Calculated properties

[HSE06 hybrid DFT] wurtzite gallium mononitride, manganese–vacancy complex (MnGa–VGa), charge -2, spin 3/2, about Cs symmetry, nucleus: Ga with 4 N at 1.94 to 1.96 Å, 3.18 Å from the atom with the most spin (remark: may be spin-contaminated): quadrupole coupling eQVzz/h of ⁶⁹Ga = 4.80 MHz, field-gradient asymmetry η = 0.09, net spin on the atom (in its Voronoi cell) = 0.004 electrons, net s spin on the atom (in its PAW sphere) = 0.002 electrons, net p spin on the atom (in its PAW sphere) = 0.001 electrons
[r2SCAN on HSE06 geometries] beta-Ga2O3 in C2/m, Sr on Ga's site, charge 0, spin 1/2, on the Ga site with 6 O at a mean 2.00 Å, about C1 symmetry, nucleus: Ga with 4 O at 1.81 to 1.90 Å, 1.9 Å from the atom with the most spin (remark: a lower, rearranged state exists): quadrupole coupling eQVzz/h of ⁶⁹Ga = 23.7 MHz, net spin on the atom (in its Voronoi cell) = -0.004 electrons